Calculated properties

* ThB12 [Fm-3m, No. 225]: DFT-r2SCAN reflectance dip wavelength 720 nm, dip reflectance 17 %
* Nb2Rh9Cu [P4/mmm, No. 123]: DFT-r2SCAN reflectance dip wavelength 580 nm, dip reflectance 65 %
* Sc8C4N [R-3m, No. 166]: DFT-r2SCAN reflectance dip wavelength 690 nm, dip reflectance 38 %
* Ba4PtAu2 [C2/m, No. 12]: DFT-r2SCAN reflectance dip wavelength 460 nm, dip reflectance 14 %
* Ca6RhGa2 [P-62m]: DFT-r2SCAN reflectance dip wavelength 390 nm, dip reflectance 38 %
* Ti5NiPd4 [P4/mmm, No. 123]: DFT-r2SCAN reflectance dip wavelength 430 nm, dip reflectance 45 %
* BaPd2In2 [I4/mmm, No. 139]: DFT-r2SCAN reflectance dip wavelength 460 nm, dip reflectance 27 %
* Cu4In [I4/m, No. 87]: DFT-r2SCAN reflectance dip wavelength 540 nm, dip reflectance 42 %
* KRhP [P4/nmm, No. 129]: r2SCAN+rVV10 reflectance dip wavelength 630 nm, dip reflectance 21 %
* SrLa3Ni [Pm-3m, No. 221]: DFT-r2SCAN reflectance dip wavelength 480 nm, dip reflectance 50 %
* Ti6NiAl2 [P-62m, No. 189]: DFT-r2SCAN reflectance dip wavelength 420 nm, dip reflectance 49 %
* YAg3Al2 [Cmmm]: DFT-r2SCAN reflectance dip wavelength 560 nm, dip reflectance 43 %
* LaNiGe2 [Cmmm, No. 65]: DFT-r2SCAN reflectance dip wavelength 430 nm, dip reflectance 39 %
* V3Cr3Mn2 [Pmmm]: DFT-r2SCAN reflectance dip wavelength 610 nm, dip reflectance 51 %
* Sc4Ni2Cu [R-3m, No. 166]: DFT-r2SCAN reflectance dip wavelength 550 nm, dip reflectance 38 %
* PuAgCd [P-6m2, No. 187]: DFT-r2SCAN reflectance dip wavelength 520 nm, dip reflectance 54 %
* ZrPtGa2 [Cmcm, No. 63]: DFT-r2SCAN reflectance dip wavelength 540 nm, dip reflectance 49 %
* Ti3Mo2Ga [Cmmm]: DFT-r2SCAN reflectance dip wavelength 420 nm, dip reflectance 52 %
* Zr8C5N3 [R-3m, No. 166]: DFT-r2SCAN reflectance dip wavelength 620 nm, dip reflectance 21 %
* V2FePt [P4/mmm, No. 123]: DFT-r2SCAN reflectance dip wavelength 550 nm, dip reflectance 55 %
* CaCoRuSi2 [I-4m2, No. 119]: DFT-r2SCAN reflectance dip wavelength 470 nm, dip reflectance 37 %
* LaNiGa6 [P4/mmm, No. 123]: DFT-r2SCAN reflectance dip wavelength 670 nm, dip reflectance 54 %
* Y5SeS5 [C2/m, No. 12]: DFT-r2SCAN reflectance dip wavelength 510 nm, dip reflectance 4 %
* YScAgAl [F-43m, No. 216]: DFT-r2SCAN reflectance dip wavelength 420 nm, dip reflectance 39 %